Calculated properties

| crystal | system | method | remark | result |
|---|---|---|---|---|
| P diffusion along the coincidence interface of Ru(0001) with N-terminated TiN(111) | matched at 16:13 surface cells, rotated by 13.9°, TiN strained by 0.3% and 0.3% | RPBE | the same calculation in r2SCAN missed its lab check; an idealized interface | Em(P_Ru–V_Ru) along [2-1-10] 1.54 eV; Em(P_Ru–V_Ru) along [01-10] 1.54 eV; P interstitial(cy) migration barrier along [2-1-10] 1.67 eV; P interstitial(cy) migration barrier along [01-10] 1.67 eV |
| P diffusion along the Σ13 (31-40)[0001] symmetric tilt grain boundary in hcp Ru | - | GGA-PBEsol | the same calculation in r2SCAN missed its lab check | Em(P_Ru–V_Ru) along [0001] 1.62 eV; Em(P_Ru–V_Ru) along [5-720] 2.80 eV; P interstitial(cy) migration barrier along [0001] 1.69 eV; P interstitial(cy) migration barrier along [5-720] 1.99 eV |